Simulation summary

We ran rev-vdW-DF2 on the dissociation of adsorbed RuO4 into adsorbed RuO3 and O on the Al/Ru-terminated RuAl(110) surface (remark: it probably has a faster way to split; further bonds break past the saddle) and found that its d(Ru–O) at the transition state for the bond being cleaved is 2.59 Å, its modulus of the imaginary harmonic frequency of the transition structure on a rigid slab is 192 cm⁻¹, its net adsorbate charge at the transition state from Bader analysis is -5.01 e and its ΔE_ZPE‡ for the forward reaction is -0.03 eV.